Computed values

* clean TiN(100) surface, surface Ti atom (bonded to 5 N, and to S of the adsorbate; 0.1 Å below the adsorbate-free surface's top heavy atom) beside intact adsorbed SO2, θ = 0.86 nm⁻²: RPBE ΔSCF on r2SCAN+rVV10 geometries (remark: its lab check passed, but had no case like this) Ti 2p3/2 binding energy shift relative to the substrate peak 0.01 eV
* orthorhombic Si<sub>2</sub>N<sub>2</sub>O (disilicon dinitride oxide) [Cmc2<sub>1</sub>, No. 36], Al substitutional on Si complexed with a B substitutional on Si, charge -1, spin 1/2, about C1 symmetry, nucleus: Al with 1 O at 1.71 Å and 3 N at 1.80 to 1.90 Å, part of the defect, 1.9 Å from the atom with the most spin: r2SCAN on HSE06 geometries (remark: the isotropic part lacks core polarization) isotropic component of the aluminum-27 hyperfine interaction -24.6 MHz, b(²⁷Al) = (A<sub>∥</sub> − A<sub>iso</sub>)/2 0.28 MHz
* excess hydrogen atom in a-Ru<sub>80</sub>P<sub>20</sub>, in one cell, at the highest saddle of the easiest endless path, with nearby atoms Ru 1.74, Ru 1.76, Ru 1.83, Ru 2.10, Ru 2.21 Å away, without zero-point energy: RPBE on rescaled r2SCAN geometries (remark: the same calculation in r2SCAN missed its lab check on diffusion barriers; for H in metallic glasses such barriers are mostly above the measured ones; a learned potential made the glass) permeation activation energy (per atom, referenced to gas-phase H<sub>2</sub>) 0.76 eV, activation energy of the diffusion coefficient 0.60 eV
* bare (111)-oriented platinum surface, ordered monolayer of the carboxylic acid C13H26O2 (R-COOH → RCOO* + ½ H2, R = dodecyl), coverage 4.28 molecules nm⁻², 2 per surface cell: rev-vdW-DF2 (remark: this kind of calculation missed its lab check) monolayer thickness d between the uppermost atoms of the uncoated substrate and of the molecules, neglecting H 14.0 Å
* AlAs (aluminum arsenide), Al-on-As antisite, spin magnetic moments of 0 and 1 μB in charge states +4 and +3, respectively: DFT-HSE06 (remark: one charge is never the lowest (negative U); such values missed their lab check) Franck–Condon relaxation energy in charge state +4 after a vertical transition from charge state +3 0.51 eV, electron–phonon coupling strength (Huang–Rhys factor) in charge state +4, from the geometry of charge state +3 26, effective phonon energy ħΩ in charge state +4, along the +4/+3 configuration coordinate 19 meV, Franck–Condon relaxation energy in charge state +3 after a vertical transition from charge state +4 0.48 eV, electron–phonon coupling strength (Huang–Rhys factor) in charge state +3, from the geometry of charge state +4 27, effective phonon energy ħΩ in charge state +3, along the +4/+3 configuration coordinate 17 meV
* Ir(111) with no preadsorbed species, band of the antisymmetric C-H stretch of CH2 bonded to C and Ir (one mode per cell) at the reacting site before the step Et* + H* → C2H6 (earlier: C2H6 dissociates at a bond to H), A<sub>cell</sub> = 1.0 nm²: DFT-PBEsol (remark: such values missed their lab check in r2SCAN+rVV10) harmonic frequency 3010 cm^-1
* CF<sub>2</sub>/monolayer MoSe<sub>2</sub>, freestanding, not dissociated, surface concentration 0.66E14 cm-2: RPBE-D3//r2SCAN+rVV10 (remark: not checked against measurements) E<sub>slab</sub>+ads − E<sub>slab</sub> − E<sub>ads</sub>,free -0.14 eV
* clean β-Si<sub>3</sub>N<sub>4</sub>(0001) surface, surface N atom (bonded to 2 Si, and to Si of the adsorbate; 0.2 Å below the adsorbate-free surface's top heavy atom) beside reacted SiHMe3 (split into C2H7Si (on N and Si) and CH3 (on Si)), θ = 0.67 nm⁻²: r2SCAN on r2SCAN+rVV10 geometries (remark: the surface is metastable, as it has a lower form; other products may be lower) N Bader charge (ground state) -2.30 e, Q<sub>Bader</sub> of N (final state, incl. core-hole charge) -1.72 e
* amorphous InGaO_x (In/Ga = 1/2), O atom (bonded to 3 Ga; 3.30 Å from the defect) at interstitial H (charge -1; as H on metal; nearest metals Ga at 1.5 Å, Ga at 2.8 Å, Ga at 3.0 Å, Ga at 3.3 Å and In at 3.4 Å): HSE06 on r2SCAN geometries (remark: such values missed their lab check; a learned potential made the glass; usually not the lowest form at this charge) ¹⁷O quadrupolar coupling constant C_Q 6.31 MHz
* clean hexagonal 4H-SiC(11-20), C atom (bonded to 3 H and C) of intact adsorbed EtSH, θ = 0.93 nm⁻²: r2SCAN ΔSCF on r2SCAN+rVV10 geometries (remark: not checked against measurements; at best metastable, as a reacted form is lower) C 1s core-level shift vs. C bonded to 3 H and C in gaseous EtSH -0.22 eV, initial-state part of the C 1s shift (relative to C bonded to 3 H and C in gaseous EtSH) 1.21 eV, final-state (screening) part of the C 1s shift (relative to C bonded to 3 H and C in gaseous EtSH) -1.43 eV
* theta-alumina, Mg substitutional on Al complexed with H at an interstitial site, charge +1, spin 1/2, on the Al site with 6 O at a mean 1.93 Å, about C1 symmetry, nucleus: Mg with 6 O at 1.94 to 2.17 Å, part of the defect, 2.11 Å from the atom with the most spin: r2SCAN on HSE06 geometries (remark: HSE06, which gave the structure, may spread the hole too far; the isotropic part lacks core polarization) A<sub>iso</sub>(²⁵Mg) 1.79 MHz, ²⁵Mg axial hyperfine parameter b (A∥ = a + 2b) -0.15 MHz
* Ni(Me-amd)2 adsorbed on Al/Ni-terminated NiAl(110) precovered with 12.2 Al per nm², 1.64 nm² cell, Me-amd: N,N'-dimethylacetamidinate: RPBE//rev-vdW-DF2 (remark: the same calculation in rev-vdW-DF2 missed its lab check on clean surfaces; the surface itself rearranges; an adsorbed state may be short-lived) chemisorption or physisorption energy (negative if bound) -2.75 eV, change in adsorbate binding energy from the clean surface (positive = weakened, negative = strengthened) -1.77 eV
* amorphous GaZnO_x (Ga/Zn = 1/2), O atom (bonded to 1 Ga and 2 Zn; 2.82 Å from the defect) at an O vacancy holding one H (charge +1; as H on metal; the missing O was bonded to 1 Ga and 3 Zn; nearest metals Ga at 1.8 Å, Zn at 2.0 Å, Zn at 2.3 Å, Zn at 3.1 Å and Ga at 3.4 Å): DFT-r2SCAN (remark: such values missed their lab check; a learned potential made the glass; includes a lasting rearrangement of the glass) ¹⁷O quadrupolar coupling constant C_Q 5.71 MHz, quadrupole asymmetry parameter η 0.36
* ZrSiO4 [I41/amd], Mo on Si's site: DFT-r2SCAN r<sub>min</sub>(Mo–O), charge state q = -1 1.91 Å, molybdenum displacement from the lattice site in the -1 charge state 0.00 Å, r<sub>min</sub>(Mo–O), charge state q = -3 1.98 Å, molybdenum displacement from the lattice site in the -3 charge state 0.68 Å, r<sub>min</sub>(Mo–O), charge state q = -4 1.98 Å, molybdenum displacement from the lattice site in the -4 charge state 0.76 Å
* trigonal Ta<sub>2</sub>N (ditantalum nitride) [P-31m, No. 162], Ge diffusion by exchange with a vacancy, substitutional on the Ta site, paired with V_Ta: DFT-r2SCAN (remark: this method missed its lab check) E<sub>a</sub> for diffusion at constant c<sub>v</sub> 2.72 eV
* Ti on Hf's site in a stack of monoclinic HfO<sub>2</sub>(010) between Mo(110) electrodes, 2.6 Å from the outermost electrode layer at interface 1, site with 1 Mo + 5 O nearest neighbours, areal density 9.4×10¹³ cm⁻²: DFT-r2SCAN (remark: one site in one model; not checked against measurements) ΔH<sub>f</sub> at the metal electrode's Fermi level, hcp Ti and hcp Hf references 0.85 eV
* interstitial H at the metastable form of the coincidence interface of IrAl(110) with O-terminated α-quartz SiO2(0001), one impurity atom per 1.27 nm², near-coincidence match of 10:6 surface cells, in-plane rotation 0°, misfit accommodated by straining SiO<sub>2</sub> 1.4% and -0.6%: DFT-r2SCAN (remark: this method missed its lab check; an idealized interface, with no sites tried inside the SiO2; the partner has distorted; the clean interface may be only metastable; the host has moments that may be an artifact; the fracture surfaces are metastable; the conductor would break within itself first; the bare oxygen-rich face may have a lower form) Rice-Wang change in work of separation per solute atom, solute on the IrAl fracture surface (negative if embrittling) -0.14 eV, W<sub>sep</sub>(segregated) − W<sub>sep</sub>(clean) per unit area, solute on the IrAl fracture surface -0.02 J/m²
* amorphous hydrogenated carbon (a-C:H) containing 36 at.% hydrogen (C<sub>96</sub>H<sub>54</sub> model), reaction C=C + HBr → C(Br)-CH of one molecule with one C=C bond, lowest identified by screening such bonds: r2SCAN+rVV10 (remark: this method missed its lab check on reaction energies; the glass is a bond-switching model) product-state energy with the free molecule plus empty glass as the zero of energy (negative = more stable) -1.81 eV
* α-quartz silica, Tc substitutional on Si, charge +1, spin 1, about C2 symmetry, nucleus: Si with 4 O at 1.59 to 1.67 Å, 3.21 Å from the atom with the most spin, mean of 2 alike: PBEsol on HSE06 geometries (remark: the isotropic part lacks core polarization) Fermi-contact hyperfine coupling a for silicon-29 -10.3 MHz, silicon-29 dipolar hyperfine coupling constant (A∥ − A<sub>iso</sub>)/2 -1.12 MHz
* hexagonal Ta<sub>2</sub>AlC [P6<sub>3</sub>/mmc, No. 194], V_Ta–Cl complex, Cl coordinated by 3 Al and 1 Ta, vacancy formation energy included, Cl referenced to Cl<sub>2</sub> gas and removed Ta to elemental Ta: PBEsol on rescaled r2SCAN geometries (remark: not checked against measurements) energy of solution ΔE<sub>sol</sub> (ZPE not included) 3.98 eV, heat of solution with the ZPE correction calculated in r2SCAN 4.01 eV
* Si-N bond breaking in silicon nitride (modeled by the cluster Si(NH<sub>2</sub>)(OH)<sub>2</sub>-NHSiH<sub>3</sub>) by an aqueous etchant of HF plus HCl, 3 extra explicit H2O, [preassociated etchant] = 1 M, associative mechanism: ωB97M-V/C-PCM//B3LYP-D4 (remark: this method missed its lab check; probably overstates the barrier, as another protonated group would leave first; rough, as its top isn't a saddle; ωB97M-V's Si-N barriers are far below those from measured etch rates) Gibbs energy of activation at 25 °C taken as the largest increase from the reactants or any preceding minimum 21.8 kJ mol⁻¹, log₁₀(k<sub>TST</sub>/s⁻¹) per bond (25 °C, [preassociated etchant] = 1 M) 9.0
* BF<sub>3</sub> on GaN(0001), top Ga atoms three-quarters OH-terminated and one-quarter H<sub>2</sub>O-terminated, not dissociated, surface concentration 0.95E14 cm-2: rev-vdW-DF2//r2SCAN+rVV10 (remark: not checked against measurements; the slab has an unscreened polarization field; the surface is metastable, as it has a lower form) E<sub>slab</sub>+ads − E<sub>slab</sub> − E<sub>ads</sub>,free -1.25 eV
* Ag atom at the Mo/Ta coincidence interface with Mo(110) ∥ bcc Ta(110), most compressed Mo site, 0.63 nm² per solute atom, 9:8 surface-cell supercell match, 19.5° in-plane twist, strain of 1.1% and 1.1% applied to Ta: DFT-r2SCAN (remark: not checked against measurements; an idealized interface, with no sites tried inside the Ta; an atom of the conductor has entered the other material) segregation energy from substitutional solution in bulk molybdenum (negative when the solute is bound) 0.25 eV
* vacant oxygen site near the boundary between (001)-oriented SnO and its amorphous Al<sub>2</sub>O<sub>3</sub> overlayer, d = 3.8 Å from interface 2 into a-Al<sub>2</sub>O<sub>3</sub>, local coordination 3 × Al: HISS (remark: one site in one model; one charge is only metastable; the same calculation in HSE06 missed its lab check) E<sub>t</sub> − E<sub>v</sub> (+1/0), SnO -0.09 eV